Computed values

Calculations on a-Se0.52Si0.4Te0.08 with r²SCAN+rVV10 (remark: a learned potential made the glass; this method failed its lab check; its conductivities tend to be low) yield a κ_AF at 600 K of 0.175 W/(m K).

With r²SCAN+rVV10, we obtain for amorphous aluminum silicon zirconium oxynitride (Al0.67Si0.24Zr0.09O0.921N0.496) (remark: a learned potential made the glass) a mass per unit volume of 3.289 g/cm³, a Young modulus of 168.207 GPa, a mean cationic coordination number ⟨CN⟩ of 4.424, a mean bond length of 1.850 Å and a formation energy of -2.465 eV/atom.

With HSE06, we obtain for holes trapped by the film itself in amorphous zirconium-oxygen (33.3 at.% Zr and 66.7 at.% O) (⟨…⟩ over sites) (remark: this method missed its lab check; a learned potential made the glass) an unrelaxed charge transition level from E_VBM, +1 → 0 in the +1 geometry of 2.56 eV and an E_CBM − ε_vert(+1→0) of 2.65 eV.

With r²SCAN+rVV10, we obtain for amorphous tin zinc oxide (Zn/(Sn+Zn) = 0.35) (remark: a learned potential made the glass) a volumetric mass density of 6.38 g/cm³.

With r²SCAN+rVV10, we obtain for amorphous Si70Mg30 oxynitride with 31% N (remark: a learned potential made the glass) a volumetric mass density of 2.80 g/cm³.

Calculations on N on O's site in amorphous Si2N2O with HSE06 (remark: this method missed its lab check in oxides; a learned potential made the glass) yield a standard deviation of the vertical 0 → -1 trap level above the valence band edge, taken over sites of 0.21 eV and a standard deviation of the vertical -1 → 0 trap level above the valence band edge, taken over sites of 0.06 eV.

With r²SCAN+rVV10, we obtain for a-BNH (atomic ratio B:N:H = 45:45:10, 3.070 g/cm3) (remark: a learned potential made the glass; the glass is under strong stress) an average Born effective charge of B of 2.05 e, an average Born effective charge of H of 0.30 e and an average Born effective charge of N of -2.09 e.

With r2SCAN, we obtain for a-Sr0.47Si0.37Ta0.16Ox (remark: a learned potential made the glass) a theoretical band gap E_g including band-tail states of 3.825 eV.

With r²SCAN with HSE06's shift, we obtain for amorphous Ta57Bi22Hf21 oxide (remark: a learned potential made the glass) a theoretical E_g (Tauc) of 4.325 eV and a real part of the refractive index at 633 nm of 2.191.

With r²SCAN+rVV10, we obtain for amorphous Ta74Hf26 oxide (remark: a learned potential made the glass) an electronic dielectric constant of 4.32 and a static dielectric constant (electronic + ionic) of 19.4.

With r2SCAN, we obtain for amorphous silicon strontium oxynitride (Si0.69Sr0.31O1.01N0.454) (remark: a learned potential made the glass) a formation energy of -2.435 eV/atom.

Calculations on amorphous In79Ga14W7 oxide with r²SCAN+rVV10 (remark: a learned potential made the glass) yield a mass per unit volume of 6.743 g/cm³, a Young modulus of 109.392 GPa, a mean cationic coordination number ⟨CN⟩ of 5.561, a mean bond length of 2.112 Å and a formation energy of -1.865 eV/atom.